Simulation summary

Calculations on the (10-10) surface plane of Mg<sub>3</sub>La<sub>3</sub>PdAu<sub>2</sub> in P-62m (13.4 Å thick) with HSE yield a density of states within about 0.2 eV of the Fermi energy of 0.770 states/eV per atom.